DFT results

r2SCAN run on H interstitial at the (11-22) twin boundary in WC-type TaN, one solute atom per 0.84 nm² (remark: not checked against measurements) finished: segregation energy from an interstitial site in bulk TaN (negative if bound) (most stable site) = -1.52 eV
vdW-DF2 run on SiH3(NMe2) adsorbed on Pt(111), with a quarter layer of O in fcc hollows (2×2), coverage 0.94 per nm², reacted: split into SiC2H8N (on O and Pt) and OH (with O from the surface, unbound), 2 Si-H bonds opened and 1 N-H bond formed (remark: not checked against measurements; other products may be lower) finished: reactive adsorption energy from the gas (negative if exothermic) = -4.20 eV
HSE06 run on theta-alumina (C2/m), substitutional nitrogen on the oxygen site paired with an aluminum-site vacancy, charge +1, spin 1/2, on the Al site with 4 O at a mean 1.77 Å and the O site with 3 Al at a mean 1.83 Å, about C1 symmetry, nucleus: Al with 6 O at 1.83 to 2.00 Å, 2.7 Å from the atom with the most spin (remark: the isotropic part lacks core polarization) finished: isotropic ²⁷Al hyperfine coupling a = 35.6 MHz, axial ²⁷Al hyperfine coupling b (A∥ = a + 2b) = 3.83 MHz
r²SCAN+rVV10//rev-vdW-DF2 run on reaction Ru(cymene)(chd)* → Ru(chd)* + cymene* on Ru(10-15) precovered with 5.9 NH per nm², 1.69 nm² cell, chd: 1,3-cyclohexadiene, cymene: p-cymene (remark: the same calculation in rev-vdW-DF2 missed its lab check on clean surfaces' barriers; the barrier may be far too high, as the path may not begin at the reactant's lowest pose; the layer rearranges into a higher form than its reference, and a lower one may exist; the search may have missed a lower arrangement of the layer) finished: energy of the transition state relative to the gas-phase reactant = -1.68 eV
ωB97M-V//ωB97X-D3(BJ) run on the gas-phase ligand exchange TiH3I + SiH4 → TiH4 + SiH3I (remark: not checked against measurements) finished: reaction enthalpy at 298 K = 114.1 kJ/mol, Gibbs energy of reaction at 100 °C and 1 bar = 115.0 kJ/mol, Gibbs energy of reaction at 200 °C and 1 bar = 115.2 kJ/mol, Gibbs energy of reaction at 300 °C and 1 bar = 115.3 kJ/mol, Gibbs energy of reaction at 400 °C and 1 bar = 115.4 kJ/mol
r²SCAN+rVV10 run on SiMe3Cl adsorbed on InP(100)-(2×2), ending in P dimers with one H each, coverage 0.72 per nm², intact finished: deformation energy of the surface = 0.01 eV, deformation energy of the adsorbate = 0.01 eV, interaction energy of the deformed adsorbate and surface = -0.57 eV, nonlocal dispersion term of the adsorption energy = -0.33 eV
rev-vdW-DF2//r²SCAN+rVV10 run on Ge(111) with a single hydrogen atom chemisorbed on each first-layer germanium atom, etch step (*Ge)GeHCl2 → *GeH + GeCl2(g) (GeCl2 leaving), 1.25 nm² cell (remark: r2SCAN+rVV10 missed its lab check on desorption) finished: reaction energy (to the separated products) = 0.90 eV
HSE06 run on monoclinic hafnium oxide (P21/c), rhodium in an interstitial position, charge +2, spin 1/2, about Ci symmetry, nucleus: O with 1 Rh at 2.01 Å and 3 Hf at 2.16 to 2.19 Å, 2.01 Å from the atom with the most spin, mean of 2 alike finished: principal ¹⁷O hyperfine value (smallest in size) = -1.45 MHz, principal ¹⁷O hyperfine value (middle in size) = -1.54 MHz, principal ¹⁷O hyperfine value (largest in size) = -3.86 MHz, core-polarization part of the isotropic ¹⁷O hyperfine coupling = -0.34 MHz
r²SCAN with HSE06 band edges + a polaron self-interaction correction run on InAl3P4 (P-43m), Li on Al's site, an ordered alloy, in the growth that favours it most, with chemical potentials relative to the elements of -1.19 eV for Li and -1.38 eV for Al (remark: not checked against measurements) finished: formation energy with Fermi level at valence band top (charge -1) = 3.17 eV
ωB97X-D3(BJ) run on RuF5···Si2Cl6 precursor complex on the gas-phase silylation pathway to Ru(SiCl3)F4 + SiCl3F, quartet finished: entropy at 298 K and 1 bar relative to the separated reactants = -173.5 J/(mol K), Ru-Cl distance (additional bond between the two reactants) = 2.48 Å, Ru-Cl Mayer bond order (additional bond between the two reactants) = 0.53, total Hirshfeld charge on the first reactant's atoms = -0.22 e, net spin population on the first reactant's atoms = 2.99
r2SCAN run on Ni2Si (Pnma), Br migration by the interstitial mechanism, at rest Br takes a site of Si and pushes that atom out, at the highest saddle for diffusion in three dimensions, Br next to 7 Ni and 2 Si, host Si/Ni displaced off the lattice sites finished: Bader charge of Br = -0.46 e, Bader volume of Br = 15.4 Å³
r²SCAN+rVV10//rev-vdW-DF2 run on SiHCl2* on Si-terminated C54-TiSi2(111) precovered by I* at 5.9 nm⁻², 1.36 nm² cell (remark: the same calculation in rev-vdW-DF2 missed its lab check on clean surfaces; the surface itself rearranges; an adsorbed state may be short-lived; the layer has a lower arrangement that the search missed) finished: formation energy (against HCl(g), SiH4(g) and H2(g)) = -1.58 eV, change in adsorption energy from the clean surface (positive if weaker) = 0.72 eV
rev-vdW-DF2 run on the reaction N(CH3)2* → CH3NCH2* + H* on Si-terminated Mo3Si(110) precovered with 14.8 N per nm², 1.35 nm² cell (remark: this method missed its lab check on clean surfaces' barriers; the surface itself rearranges; the layer rearranges into a lower form than its reference; the layer has a lower arrangement that the search missed; counts from the reactant's rearranged layer; may include a further rebuilding of the surface) finished: activation barrier from the adsorbed reactant = 1.14 eV
PBEsol run on scandium trialuminide (Pm-3m), Ag randomly substituted for Al, 12.0 per 100 lattice sites, or 16% of the Al sites finished: shortest distance from Ag to the nearest Ag = 2.89 Å, shortest distance from Ag to the nearest Sc = 2.87 Å, shortest distance from Ag to the nearest Al = 2.79 Å, shortest distance from Sc to the nearest Sc = 3.92 Å, shortest distance from Sc to the nearest Al = 2.80 Å, shortest distance from Al to the nearest Al = 2.82 Å
r2SCAN run on a-Ga-Zn-O (cation ratio Ga:Zn = 1:5), O atom (bonded to 4 Zn; 2.87 Å from the defect) at an O vacancy holding one H (charge -1; as H on metal; the missing O was bonded to 2 Ga and 1 Zn; nearest metals Ga at 1.6 Å, Zn at 2.0 Å, Ga at 2.9 Å, Zn at 3.0 Å and Zn at 3.3 Å) (remark: such values missed their lab check; a learned potential made the glass; metals trap two of the electrons, and in HSE06 such forms are almost never as stable as charge +1) finished: quadrupole coupling C_Q of ¹⁷O = 2.48 MHz, field-gradient asymmetry η = 0.56
r²SCAN+rVV10 run on Y2O3 (amorphous), reaction Y-O + NH3 → Y-NH2 + H-O of one molecule with one Y-O bond, at one 2.12 Å bond picked for a low transition state, with the attacked Y bonded to 5 O, and the leaving O to 4 Y at angles of 96°, 98° and 160° to the bond, in the product (remark: a learned potential made the glass; other bonds change too; the attacked bond doesn't fully break) finished: Bader charge of the attacked Y = 2.20 e, Bader charge of the leaving O = -1.40 e, Bader charge of the molecule's N = -1.54 e, Bader charge of the transferred H = 0.59 e
LAK on r²SCAN geometries run on amorphous mixed oxide of indium, gallium and zinc in the atomic proportions 2:3:1, O atom (bonded to 3 Ga; 3.32 Å from the defect) at interstitial H (charge -1; as H on metal; nearest metals In at 1.7 Å, Zn at 2.7 Å, Zn at 2.9 Å, Ga at 3.3 Å and Ga at 3.8 Å) (remark: such values missed their lab check; a learned potential made the glass; usually not the lowest form at this charge; includes a lasting rearrangement of the glass) finished: quadrupole coupling C_Q of ¹⁷O = 4.69 MHz
ωB97M-V/C-PCM//B3LYP-D4 run on F⁻-assisted H2O2 oxidation of the Si–H bond in Si(SiH3)2F-H in water (Si cluster model), 3 further explicit waters, etchant at 1 mol/L, its parts already together, multistep oxidation (remark: this method missed its lab check) finished: Gibbs energy barrier at 25 °C (largest rise from the reactants or any minimum reached first, even off the path) = 78.7 kJ/mol, log10 of the Eyring rate per bond in s⁻¹ (25 °C, 1 mol/L of preassociated etchant) = -1.0
HISS run on O vacancy in the interfacial region of orthorhombic Hf0.5Zr0.5O2(100) on amorphous Al2O3, 5.9 Å into the orthorhombic Hf0.5Zr0.5O2 from interface 1, total charge 0, reaction: among the atoms of the O vacancy + H2, a step that breaks Zr-H and Hf-H and forms Hf-H (remark: one path at one site in one model; not checked against measurements) finished: energy of the final state relative to the neutral site alone and H2 in the gas = -1.22 eV
HSE06 run on quartz-type germanium dioxide, substitutional fluorine on the oxygen site paired with substitutional hafnium on the germanium site, charge 0, spin 1/2, about C1 symmetry, nucleus: O with 1 Ge at 1.73 Å and 1 Hf at 1.93 Å, 3.39 Å from the atom with the most spin (remark: this charge is never the stable one) finished: principal ¹⁷O hyperfine value (smallest in size) = -16.6 MHz, principal ¹⁷O hyperfine value (middle in size) = -17.0 MHz, principal ¹⁷O hyperfine value (largest in size) = -22.1 MHz, core-polarization part of the isotropic ¹⁷O hyperfine coupling = 0.99 MHz
r2SCAN run on molecular N2 at an interstitial site in a-In-Zn-O (In:Zn atomic ratio 5:1) (remark: a learned potential made the glass; not checked against measurements; a lower hop is often missed; one hop doesn't show how mobile it is) finished: standard deviation over sites beside voids of the lowest single-hop barrier (charge 0, N2 moves to another place) = 0.83 eV
r²SCAN with semicore states run on a-Ga-Zn-O (cation ratio Ga:Zn = 2:1), O atom (bonded to 2 Ga and 1 Zn at 1.85 to 1.92 Å), defect-free, quenched sample 8 (remark: such values missed their lab check; a learned potential made the glass) finished: quadrupole coupling C_Q of ¹⁷O = 5.00 MHz
r²SCAN ΔSCF on HSE06 geometries run on Si3N4 on the polar faces of Al0.25Ga0.75N, Al atom (bonded to 3 N at 1.87 to 1.88 Å and 1 Se at 2.38 Å; bonded to the added Se; 1.0 Å into the Al0.25Ga0.75N from the interface at the metal face (0001) of Al0.25Ga0.75N) at an N dangling bond (backed by two Si and one Al) with Se in place of the N (charge 0; 1.4 Å into the amorphous Si3N4 from the interface at the metal face (0001) of Al0.25Ga0.75N) in a stack (remark: atoms' shifts narrowly missed their lab check; one small model of the interface; the frozen core made Al's shifts 12% off in test molecules) finished: core-level Al 2p binding-energy shift (relative to the same atom without the defect) = -0.40 eV
ωB97X-D3(BJ) run on transition state of the gas-phase protolysis Sc(MeCp)3 + HCOOH → Sc(HCOO)(MeCp)2 + MeCpH, singlet path; MeCpH: 1-methylcyclopentadiene finished: Sc-C distance (breaking bond) = 2.57 Å, Sc-C Mayer bond order (breaking bond) = 0.58, H-O distance (breaking bond) = 1.21 Å, H-O Mayer bond order (breaking bond) = 0.47, Sc-O distance (forming bond) = 2.11 Å, Sc-O Mayer bond order (forming bond) = 0.42